DFT (r2SCAN) run on NiAl (nickel monoaluminide) (Pm-3m), uniaxial deformation normal to the (100) planes, Poisson effect suppressed (remark: run without spin, though a magnetic state lies lower at the highest stress; past the first instability in r2SCAN) finished: d(Ni–Ni) (most elongated Ni–Ni bond, tensile strain ε = 57%) = 4.491 Å, d(Ni–Ni) (most elongated Ni–Ni bond, tensile strain ε = 60%) = 4.577 Å, d(Ni–Ni) (most elongated Ni–Ni bond, tensile strain ε = 63%) = 4.663 Å, d(Ni–Ni) (most elongated Ni–Ni bond, tensile strain ε = 66%) = 4.748 Å